Calculated properties

antipolar orthorhombic (Pbca) ZrO₂ doped with 6.25 cat.% Sc, charge-compensated by oxygen vacancies on 1.56% of the O sites, coherent with the (111) plane of the polar phase at +1% biaxial strain, in its own most stable orientation, one SQS supercell (Zr₃₀Sc₂O₆₃) by r²SCAN+rVV10 → mean q_B(Sc) 2.12 e, mean q_B(Zr) 2.69 e, mean q_B(O) -1.35 e